According to LAK on r2SCAN geometries, an O atom (bonded to 1 In, 1 Ga and 2 Zn; 2.87 Å from the defect) at an O vacancy (charge +2; the missing O was bonded to 1 In, 1 Ga and 2 Zn; nearest metals In at 2.3 Å, Zn at 2.4 Å, Zn at 2.5 Å, Ga at 2.8 Å and Zn at 3.4 Å) in low-density amorphous InGaZnO4 (5.24 g/cm³) (remark: such values missed their lab check; a learned potential made the glass) has a ¹⁷O QCC (C_Q) of 3.10 MHz.
At the PBE0-D3(BJ) on r2SCAN+rVV10 geometries level, the reaction Si-C + HF → Si-F + H-C of one molecule with one Si-C bond in a-SiOCN (11 at.% H, Si40O40N18C10H14 supercell) (at one 1.84 Å bond picked for a low transition state, with the attacked Si bonded to 2 O, 1 N and 1 C, and the leaving C to 4 Si at angles of 96°, 103° and 119° to the bond) (remark: the same calculation in r2SCAN+rVV10 missed its lab check on reaction energies; the glass is a bond-switching model) shows a reaction energy relative to the gas-phase molecule and the pristine glass (negative = exothermic) of -1.10 eV.
According to r2SCAN+rVV10, the etch step (*Si)SiCl3 + HCl(g) → *SiH + SiCl4(g) (HCl breaking the last Si-Si back bond; once the site has reacted with 2 HCl) on Si0.5Ge0.5(100) 2×1 with a single Cl bonded to each dimer atom (1.22 nm² cell) (remark: includes the strain of a crowded layer; one random arrangement of the alloy) has a length of the newly formed Si-H bond in the product of 1.48 angstrom.
At the HSE06 ΔSCF on r2SCAN+rVV10 geometries level, a Ge atom (in GeH3; bonded to 3 H, and to Si of the surface) of reacted GeH4 (split into GeH3 (on Si) and H (on Si)) on clean Si(100)-p(2×2) surface with asymmetric dimers (coverage 0.85 per nm²) (remark: not checked against measurements; a 3p hole stands in for the 3d one; other products may be lower) shows a germanium 3d5/2 core-electron binding energy shift (ΔCEBE) from Ge bonded to 4 H in gaseous GeH4 of -1.74 eV.